{"formula": "CsKAg2ZrS4", "sg": "P2", "xc": "HSE", "remark": "doubtful: it includes the strain energy of another functional's geometry", "enthalpy of mixing ΔH_mix from the C222 end members K2Ag2ZrS4 and Cs2Ag2ZrS4 [meV/atom]": 0.592}